compound; space group; case; theory; result; experiment
monoclinic Ga₂O₃; -; -; r2SCAN+rVV10; formation energy from the elements -2.15 eV atom⁻¹; formation enthalpy -1100 kJ/mol, or -2.2 eV/atom (298 K)
orthorhombic KLu₂CuS₄; Cmcm; -; r2SCAN meta-GGA; atomic volume 21.6 A^3/atom; -
HoSeBr; Pmmn; interstitial N; the study of a defect (r2SCAN+rVV10, against HSE06's band edges); "defect formation energy E_f (EF at midgap, most favorable chemical potentials) 2.47 eV; interstitial formation energy at mid-gap (elemental reference) 1.44 eV"; -
β-Mg2P2O7; C2/m; -; HSE06 hybrid DFT; formation energy from the elements -2.66 eV atom⁻¹; -